Computed values

| formula | space group | method | mass density [g cm⁻³] | mean nearest-neighbour distance [Å] | lattice parameter a [Å] | unit-cell parameter b [Å] | c-axis length [Å] | conventional-cell β [°] |
|---|---|---|---|---|---|---|---|---|
| CdHg5Se6 | Pm | DFT-PBE | 7.203 | 2.701 | 7.646 | 4.427 | 10.82 | 90.15 |